{"formula": "Pb₄F₇I", "sg": "Cmcm", "case": "neutral Vac(Pb) center (4-fold site), cell size N_atoms = 24", "xc": "HSE", "remark": "doubtful: a hybrid seldom loses a moment, so this one has probably kept a false state from its start", "calculated widest band gap in the vicinity of the Fermi level [eV]": 4.354, "calculated HOMO-LUMO gap [eV]": 0.000, "net spin magnetization integrated over the cell [Bohr magnetons]": 0.000, "highest spin magnetic moment among all atomic sites [Bohr magnetons]": 0.001}
{"formula": "AgCuHgGeSe₄", "sg": "I4̄", "case": "neutral Vac(Se) center, cell size N_atoms = 32", "xc": "LC-ωPBE+SOC", "calculated widest band gap in the vicinity of the Fermi level [eV]": 4.932, "calculated HOMO-LUMO gap [eV]": 4.932}
{"formula": "TlCuMnSe₂", "sg": "I4̄m2", "case": "neutral Vac(Se) center, cell size N_atoms = 25", "xc": "HSE", "remark": "not the ground state", "calculated widest band gap in the vicinity of the Fermi level [eV]": 0.977, "calculated HOMO-LUMO gap [eV]": 0.977, "net spin magnetization integrated over the cell [Bohr magnetons]": 25, "highest spin magnetic moment among all atomic sites [Bohr magnetons]": 4.485}
{"formula": "Ge₃Si₃N₈", "sg": "Cc", "case": "neutral Vac(N) center (site 6 of 8), cell size N_atoms = 28", "xc": "HSE", "calculated widest band gap in the vicinity of the Fermi level [eV]": 1.887, "calculated HOMO-LUMO gap [eV]": 1.350, "net spin magnetization integrated over the cell [Bohr magnetons]": 1, "highest spin magnetic moment among all atomic sites [Bohr magnetons]": 0.181}
{"formula": "InGaSSe", "sg": "Pmn2₁", "case": "neutral Ga(In) center, cell size N_atoms = 32", "xc": "GGA-PBEsol", "calculated widest band gap in the vicinity of the Fermi level [eV]": 1.089, "calculated HOMO-LUMO gap [eV]": 1.089}
{"formula": "Rb₃BAs₂", "sg": "C2/c", "xc": "DD-RSH-CAM+SOC", "remark": "doubtful: differences from other cells or methods may come from unequal k-meshes, smearings or other settings", "calculated widest band gap in the vicinity of the Fermi level [eV]": 2.610, "calculated HOMO-LUMO gap [eV]": 2.610}
{"formula": "rock-salt scandium nitride", "experimental value": "band gap = 0.9 eV", "xc": "HSE", "calculated widest band gap in the vicinity of the Fermi level [eV]": 0.904, "calculated HOMO-LUMO gap [eV]": 0.904}
{"formula": "Al₆PAs₅", "sg": "Cm", "xc": "PBE0", "calculated widest band gap in the vicinity of the Fermi level [eV]": 2.927, "calculated HOMO-LUMO gap [eV]": 2.927}